PW91 predicts that a neutral Sb vacancy defect (next to 4 Ga) in Ga$_{3}$AlAs$_{2}$Sb$_{2}$ (R3m, #160) (32-atom cell, from the pure elements) (remark: doubtful: it includes the strain energy of another functional's geometry) has an E$_{form}$ of 2.37 eV. PBEsol gives a neutral Sb vacancy (site 4 of 5) in Al6Sb5As (Pm) (24-atom cell) (remark: doubtful) a total magnetic moment per cell of 0.256 μ_B and a maximum site-projected spin moment of 0.017 μ_B. HSE06 predicts that the B$_{2}$AsSb(11-20) surface (R3m, #160) (7.1 Å film) has an electron affinity χ of 4.36 eV. HSE06 predicts that a Mg atom occupying a Zn lattice site (site 1 of 5) in Cd$_{5}$Zn$_{5}$S$_{2}$Te$_{8}$ (P1, #1) (1 in 10) has a calculated largest spacing between adjacent energy levels near the Fermi level of 1.254 eV and a calculated occupied-unoccupied gap of 1.254 eV. PBE+D3(BJ) predicts that MoReS$_{4}$ (Pmma, #51) has a N(E) within ~0.4 eV of E$_{F}$ of 0.413 states/eV per atom. PBE0 gives a N atom occupying an O lattice site (site 5 of 6) in MgZn$_{5}$O$_{6}$ (P3m1, #156) (16.7% N) a calculated largest spacing between adjacent energy levels near the Fermi level of 0.925 eV and a calculated occupied-unoccupied gap of 0.000 eV. PBE gives the D022 vanadium trialuminide(100) surface (3.8 Å film) a surface energy per unit area of 1.86 J m⁻². PBE gives the Pb$_{2}$SeTe(11-20) surface (R-3m, #166) (6.6 Å film) (remark: doubtful: it includes the strain energy of another functional's geometry) a surface energy per unit area of 0.42 J m⁻².